Relaxed structures from a DFT study of O on As's site next to interstitial H in GaAs (F-43m)

They can include metastable forms, forms that only their symmetry keeps from distorting, and reference structures, such as a clean host or a free molecule. Many lattices were held, and may come from another functional. Learned potentials proposed many of the starting structures, and made any amorphous part.

A supercell with the defect (107 As, 108 Ga, 1 H and 1 O atoms, charge +1, net moment 1 μB), relaxed in HSE06:
217
Lattice="0 0 -17.0037 17.0042 0 0 0 -17.0043 0" pbc="T T T"
Ga 5.714 -16.989 -16.987
Ga 11.322 -16.993 -16.992
Ga 2.82 -14.172 -16.993
Ga 8.512 -14.158 -17
Ga 14.134 -14.138 -16.983
Ga 0 -11.337 -16.999
Ga 5.665 -11.34 -17.001
Ga 11.332 -11.318 -16.998
Ga 2.841 -8.51 -17
Ga 8.499 -8.504 -17.002
Ga 5.687 -5.678 -16.998
Ga 11.332 -5.671 -17.001
Ga 14.13 -2.805 -16.985
Ga 16.887 -16.943 -16.943
As 1.439 -4.139 -15.698
As 1.395 -15.578 -15.578
As 7.111 -15.572 -15.571
As 12.736 -15.576 -15.576
As 4.248 -12.757 -15.585
As 9.92 -12.738 -15.581
As 15.581 -12.743 -15.579
As 1.418 -9.919 -15.586
As 7.078 -9.917 -15.587
As 12.759 -9.906 -15.586
As 4.248 -7.075 -15.595
As 9.916 -7.086 -15.586
As 15.601 -7.069 -15.592
As 12.747 -4.255 -15.582
As 7.087 -4.248 -15.588
As 4.262 -1.383 -15.6
As 9.917 -1.417 -15.582
As 15.539 -1.409 -15.553
Ga 2.821 -16.994 -14.172
Ga 8.512 -17.001 -14.157
Ga 5.67 -14.167 -14.166
Ga 11.327 -14.158 -14.156
Ga 16.992 -14.155 -14.153
Ga 2.834 -11.337 -14.168
Ga 8.497 -11.329 -14.165
Ga 14.17 -11.325 -14.162
Ga 0.007 -8.494 -14.171
Ga 5.663 -8.497 -14.169
Ga 11.337 -8.498 -14.168
Ga 8.502 -5.669 -14.167
Ga 14.177 -5.664 -14.17
Ga 2.831 -5.608 -14.229
Ga 0.007 -2.815 -14.189
Ga 5.665 -2.832 -14.179
Ga 11.332 -2.833 -14.163
Ga 14.136 -16.984 -14.138
As 4.248 -15.586 -12.757
As 4.249 -9.918 -12.755
As 9.92 -9.916 -12.753
As 15.593 -9.909 -12.751
As 7.083 -7.085 -12.755
As 12.757 -7.082 -12.755
As 1.429 -7.049 -12.789
As 9.917 -4.252 -12.752
As 4.246 -4.24 -12.766
As 15.604 -4.243 -12.771
As 1.416 -1.413 -12.756
As 7.079 -1.414 -12.759
As 9.919 -15.582 -12.737
As 15.58 -15.58 -12.743
As 1.416 -12.744 -12.744
As 7.083 -12.75 -12.749
As 12.755 -12.746 -12.747
As 12.736 -1.417 -12.736
Ga 2.832 -8.488 -11.353
Ga -0.001 -17 -11.336
Ga 5.665 -17.002 -11.339
Ga 11.331 -17 -11.318
Ga 2.833 -14.169 -11.336
Ga 8.496 -14.167 -11.328
Ga 14.169 -14.162 -11.324
Ga 0.001 -11.329 -11.328
Ga 5.665 -11.334 -11.333
Ga 11.334 -11.333 -11.332
Ga 8.502 -8.502 -11.337
Ga 14.171 -8.499 -11.335
Ga 0.005 -5.666 -11.348
Ga 5.663 -5.668 -11.346
Ga 11.338 -5.668 -11.338
Ga 2.833 -2.83 -11.341
Ga 8.496 -2.834 -11.341
Ga 14.18 -2.832 -11.346
As 1.417 -15.586 -9.919
As 7.077 -15.587 -9.916
As 12.757 -15.585 -9.907
As 4.249 -12.755 -9.917
As 9.919 -12.753 -9.916
As 15.593 -12.75 -9.909
As 1.425 -9.917 -9.918
As 7.086 -9.92 -9.92
As 12.755 -9.918 -9.919
As 4.251 -7.086 -9.925
As 9.921 -7.086 -9.923
As 15.595 -7.083 -9.926
As 1.418 -4.252 -9.925
As 7.081 -4.253 -9.927
As 12.764 -4.251 -9.93
As 4.251 -1.418 -9.922
As 9.91 -1.418 -9.918
As 15.589 -1.416 -9.921
Ga 2.84 -17.002 -8.509
Ga 0.006 -14.172 -8.494
Ga 5.661 -14.171 -8.495
Ga 11.336 -14.169 -8.497
Ga 2.832 -11.354 -8.488
Ga 8.501 -11.338 -8.501
Ga 14.171 -11.336 -8.499
Ga -0.001 -8.508 -8.507
Ga 5.666 -8.508 -8.508
Ga 11.336 -8.505 -8.505
Ga 2.835 -5.671 -8.513
Ga 8.501 -5.672 -8.511
Ga 14.171 -5.673 -8.51
Ga 0 -2.838 -8.513
Ga 5.67 -2.835 -8.51
Ga 11.34 -2.838 -8.517
Ga 8.498 0.001 -8.503
Ga 14.181 0.001 -8.498
As 4.246 -15.597 -7.073
As 9.915 -15.586 -7.086
As 15.6 -15.592 -7.07
As 7.083 -12.755 -7.085
As 12.756 -12.755 -7.082
As 4.251 -9.925 -7.086
As 9.921 -9.923 -7.086
As 15.594 -9.925 -7.083
As 1.425 -7.093 -7.093
As 7.087 -7.094 -7.094
As 12.758 -7.09 -7.09
As 4.258 -4.263 -7.095
As 9.929 -4.257 -7.101
As 15.587 -4.251 -7.089
As 1.419 -1.42 -7.098
As 7.087 -1.422 -7.088
As 12.746 -1.41 -7.095
As 1.429 -12.789 -7.05
Ga 5.684 -17.001 -5.675
Ga 11.331 -17.001 -5.671
Ga 8.5 -14.169 -5.667
Ga 14.176 -14.17 -5.664
Ga 0.004 -11.349 -5.666
Ga 5.662 -11.347 -5.667
Ga 11.338 -11.339 -5.667
Ga 2.835 -8.513 -5.67
Ga 8.501 -8.512 -5.672
Ga 14.17 -8.511 -5.673
Ga 5.678 -5.677 -5.677
Ga 11.334 -5.68 -5.679
Ga 16.994 -5.692 -5.691
Ga 2.849 -2.827 -5.702
Ga 8.52 -2.838 -5.686
Ga 14.144 -2.847 -5.689
Ga 0.034 0.001 -5.668
Ga 2.83 -14.23 -5.606
As 12.745 -15.582 -4.256
As 9.916 -12.752 -4.252
As 1.419 -9.925 -4.252
As 7.081 -9.927 -4.253
As 12.763 -9.929 -4.251
As 4.258 -7.095 -4.263
As 9.928 -7.101 -4.257
As 15.587 -7.089 -4.251
As 1.456 -4.276 -4.274
As 7.125 -4.277 -4.276
As 12.742 -4.254 -4.255
As 4.3 -1.466 -4.27
As 9.919 -1.417 -4.256
As 15.553 -1.375 -4.267
As 7.086 -15.589 -4.248
As 4.246 -12.767 -4.24
As 15.603 -12.77 -4.243
As 1.44 -15.699 -4.139
Ga 16.764 -3.071 -3.073
Ga 5.736 -2.862 -2.86
Ga 14.131 -16.985 -2.805
Ga 0.007 -14.19 -2.816
Ga 5.664 -14.181 -2.83
Ga 11.331 -14.164 -2.833
Ga 2.833 -11.342 -2.829
Ga 8.496 -11.341 -2.832
Ga 14.179 -11.346 -2.832
Ga 0 -8.514 -2.838
Ga 5.671 -8.51 -2.834
Ga 11.34 -8.517 -2.838
Ga 2.85 -5.702 -2.825
Ga 8.52 -5.687 -2.837
Ga 14.146 -5.688 -2.847
Ga 11.323 -2.838 -2.838
Ga 2.96 -0.13 -2.764
Ga 8.509 0.001 -2.835
As 4.303 -4.273 -1.464
O 2.183 -1.553 -1.547
As 4.261 -15.601 -1.382
As 9.918 -15.582 -1.417
As 15.538 -15.552 -1.409
As 1.415 -12.757 -1.413
As 7.079 -12.76 -1.414
As 12.735 -12.735 -1.418
As 4.251 -9.923 -1.417
As 9.912 -9.917 -1.418
As 15.59 -9.921 -1.416
As 1.42 -7.099 -1.42
As 7.088 -7.089 -1.422
As 12.748 -7.093 -1.411
As 9.919 -4.256 -1.417
As 15.556 -4.264 -1.376
As 7.098 -1.419 -1.418
As 12.725 -1.414 -1.415
H 1.387 -1.138 -1.132
Ga 2.962 -2.767 -0.126
Ga 14.183 -8.498 0.001
Ga 0.035 -5.668 0
Ga 8.509 -2.836 0.002
